r2SCAN predicts that ordered NaBr0.75I0.25 (Pm-3m, no. 221) has a ΔH_f of -1.80 eV atom⁻¹.